{"compound": "Al0.75Sc0.25B2", "space_group": "P6/mmm", "system": "random alloy", "method": "r2SCAN meta-GGA", "mixing energy [meV per atom]": 2.6, "interaction parameter of mixing Ω_mix [eV per shared site]": 0.042, "theoretical density [g/cm³]": 3.33, "excess volume over the linear Vegard interpolation between end members [%]": 0.0}
{"compound": "YZn₀.₇₆₇Mg₀.₂₃₃", "space_group": "Pm3̄m", "system": "random-alloy phase", "method": "r2SCAN meta-GGA", "mixing energy [meV per atom]": 11.0, "interaction parameter of mixing Ω_mix [eV per shared site]": 0.123, "theoretical density [g/cm³]": 5.07, "excess volume over the linear Vegard interpolation between end members [%]": -0.5}
{"compound": "Mn₀.₂₅Cr₀.₇₅Si", "space_group": "P2₁3", "system": "random-alloy phase", "method": "r2SCAN meta-GGA", "mixing energy [meV per atom]": 2.2, "interaction parameter of mixing Ω_mix [eV per shared site]": 0.024, "total spin moment per atom [μB per atom]": 0.45, "theoretical density [g/cm³]": 5.53, "excess volume over the linear Vegard interpolation between end members [%]": -0.6}
{"compound": "Nb₁.₂₅Ta₀.₇₅O₅", "space_group": "C2/c", "system": "random-alloy phase", "method": "r2SCAN meta-GGA", "mixing energy [meV per atom]": 1.2, "interaction parameter of mixing Ω_mix [eV per shared site]": 0.018, "theoretical density [g/cm³]": 6.54, "excess volume over the linear Vegard interpolation between end members [%]": 0.0}
{"compound": "CuB₀.₂₅In₀.₇₅S₂", "space_group": "I4̄2d", "system": "random-alloy phase", "method": "r2SCAN meta-GGA", "mixing energy [meV per atom]": 47.8, "interaction parameter of mixing Ω_mix [eV per shared site]": 1.019, "theoretical density [g/cm³]": 4.64, "excess volume over the linear Vegard interpolation between end members [%]": 0.5}
{"compound": "MgRh₀.₅Al₁.₅O₄", "space_group": "Fd3̄m", "system": "random-alloy phase", "method": "r2SCAN meta-GGA", "mixing energy [meV per atom]": -4.1, "interaction parameter of mixing Ω_mix [eV per shared site]": -0.077, "theoretical density [g/cm³]": 4.34, "excess volume over the linear Vegard interpolation between end members [%]": 0.0}
{"compound": "Bi₀.₃₆₇In₀.₆₃₃N", "space_group": "P6₃mc", "system": "random-alloy phase", "method": "r2SCAN meta-GGA", "remark": "The cell didn't keep the structure that is given, since its atoms moved up to 1.6 Å from their sites, so its values are those of a distorted form", "mixing energy [meV per atom]": 58.2, "interaction parameter of mixing Ω_mix [eV per shared site]": 0.501, "theoretical density [g/cm³]": 7.88, "excess volume over the linear Vegard interpolation between end members [%]": -0.4}
{"compound": "Ga₀.₅V₁.₅O₃", "space_group": "C2/c", "system": "random-alloy phase", "method": "r²SCAN+U", "mixing energy [meV per atom]": 15.2, "interaction parameter of mixing Ω_mix [eV per shared site]": 0.203, "total spin moment per atom [μB per atom]": 0.00, "theoretical density [g/cm³]": 5.26, "excess volume over the linear Vegard interpolation between end members [%]": 0.4}
{"compound": "Ba₀.₂₅₅Pb₀.₇₄₅S", "space_group": "Fm3̄m", "system": "random-alloy phase", "method": "r²SCAN+rVV10", "mixing energy [meV per atom]": 10.0, "interaction parameter of mixing Ω_mix [eV per shared site]": 0.105, "theoretical density [g/cm³]": 6.60, "excess volume over the linear Vegard interpolation between end members [%]": 0.4}
{"compound": "Al₀.₈₈₉In₀.₁₁₁As", "space_group": "F4̄3m", "system": "random-alloy phase", "method": "r²SCAN+rVV10", "mixing energy [meV per atom]": 4.1, "interaction parameter of mixing Ω_mix [eV per shared site]": 0.082, "theoretical density [g/cm³]": 3.99, "excess volume over the linear Vegard interpolation between end members [%]": -0.2}
{"compound": "La₃Ta₀.₇Sb₀.₃O₇", "space_group": "Cmcm", "system": "random-alloy phase", "method": "r2SCAN meta-GGA", "mixing energy [meV per atom]": -0.3, "interaction parameter of mixing Ω_mix [eV per shared site]": -0.015, "theoretical density [g/cm³]": 6.96, "excess volume over the linear Vegard interpolation between end members [%]": 0.0}
{"compound": "LaAl₀.₇₅Cu₀.₂₅O₃", "space_group": "R3̄c", "system": "random-alloy phase", "method": "r2SCAN meta-GGA", "mixing energy [meV per atom]": 19.8, "interaction parameter of mixing Ω_mix [eV per shared site]": 0.528, "total spin moment per atom [μB per atom]": 0.00, "theoretical density [g/cm³]": 6.68, "excess volume over the linear Vegard interpolation between end members [%]": 0.3}